Calculated properties

Compound; Space group; System; Functional; Remark; Result
AgCuCdSnSe4; I-4, no. 82; hydrogen in an interstitial position; r2SCAN+rVV10 with HSE06 band edges; -; "charge-state transition level (0/+) referenced to the VBM 0.61 eV; charge-state transition level (0/+) under the CBM 0.01 eV"
Fe6Ga5 (11-1) surface; C2/m, no. 12; Fe termination above half a plane of Ga and Fe; r2SCAN; -; work function Φ 4.17 eV
MgAl2S4; R-3m, no. 166; hydrogen in an interstitial position; DD-RSH-CAM; -; "charge-state transition level (-/+) referenced to the VBM 1.98 eV; charge-state transition level (-/+) under the CBM 1.77 eV"
InAl3As4; P-43m; interstitial As; r2SCAN with HSE06 band edges; further charges may be stable; PL FWHM (300 K, hole capture, initial charge -1) 0.26 eV